First-principles data

AgAlSr (No. 59) / r2SCAN / density 4.62 g/cm³ / cohesive energy 2.99 eV/atom / states at Fermi level 0.685 per eV per atom
Mn7N9W2 (No. 5) / r2SCAN / density 6.61 g/cm³ / energy above competing phases 2 meV/atom / cohesive energy 5.14 eV/atom / states at Fermi level 0.18 per eV per atom